## CaRhO3 (Cmcm, #63), (100) facet, top layer CaRhO3, then CaRhO3
DFT-r2SCAN results
magnetization integrated within the sphere around each topmost Rh atom: 0.17 Bohr magnetons

## AgVP2O7 (P2_1/c, #14), (10-1) facet, top layer O (out of PO), then O, P (out of PO), O, O, P, 3 O, AgV, AgV, 3 O, P, O, O and PO
r²SCAN+U results
magnetization integrated within the sphere around each topmost V atom: 1.52 Bohr magnetons

## SrMg2MnN4 (Pmn2_1, #31), (010) facet, top layer Mg2N2, then N
DFT-r2SCAN results
magnetization integrated within the sphere around each topmost Mn atom: 0.62 Bohr magnetons

## LaMgFe2Al7 (Pbam, #55), (010) facet, top layer Al, then LaAl2
DFT-r2SCAN results
magnetization integrated within the sphere around each topmost Fe atom: 1.65 Bohr magnetons

## Mn2TiO6 (P-31m, #162), (0001) facet, top layer half a layer of Ti, then 3 O
r²SCAN+U results
magnetization integrated within the sphere around each topmost Mn atom: 2.36 Bohr magnetons

## Co3Ni7 (C2/m), (010) surface, ending in Co3Ni7 over Co3Ni7
DFT-r2SCAN results
magnetization integrated within the sphere around each topmost Co atom: 2.14 Bohr magnetons
magnetization integrated within the sphere around each topmost Ni atom: 0.85 Bohr magnetons

## L12 CrPt3, (111) facet, top layer CrPt3, then CrPt3
DFT-r2SCAN results
magnetization integrated within the sphere around each topmost Cr atom: 3.48 Bohr magnetons

## Th2S3-type dititanium trioxide, (101) facet, top layer O, then O and Ti
r²SCAN+U results
magnetization integrated within the sphere around each topmost Ti atom: 0.66 Bohr magnetons

## pyrochlore yttrium ruthenate, (110) facet, top layer half a layer of O, then half a layer of YRu, half a layer of O and YRuO3
DFT-r2SCAN results
magnetization integrated within the sphere around each topmost Ru atom: 1.09 Bohr magnetons

## Rb4Fe2O5 (C2/c, #15), (010) facet, top layer Rb, then Rb and 2 O
r²SCAN+U results
magnetization integrated within the sphere around each topmost Fe atom: 3.56 Bohr magnetons

## GeV4S8 (F-43m), (110) surface, ending in S over half a plane of S and V
DFT-r2SCAN results
magnetization integrated within the sphere around each topmost V atom: 0.89 Bohr magnetons

## LaCr2Si2C (P4/mmm, #123), (001) facet, top layer half a layer of La, then Si
DFT-r2SCAN results
magnetization integrated within the sphere around each topmost Cr atom: 1.62 Bohr magnetons

## YSc5In6 (Immm, #71), (011) facet, top layer half a layer of Y, then In
DFT-r2SCAN results
magnetization integrated within the sphere around each topmost Sc atom: 0.47 Bohr magnetons

## CaMoO3 (P2_1/c, #14), (001) facet, top layer 2 O, then Ca
r²SCAN+U results
magnetization integrated within the sphere around each topmost Mo atom: 0.87 Bohr magnetons

## CeNiAl4 (Cmcm, #63), (100) facet, top layer CeNiAl4, then CeNiAl4
DFT-r2SCAN results
magnetization integrated within the sphere around each topmost Ce atom: 1.04 Bohr magnetons

## CoPd8 (I4/mmm, #139), (100) facet, top layer 3 Pd, then CoPd2
DFT-r2SCAN results
magnetization integrated within the sphere around each topmost Pd atom: 0.35 Bohr magnetons
magnetization integrated within the sphere around each topmost Co atom: 2.41 Bohr magnetons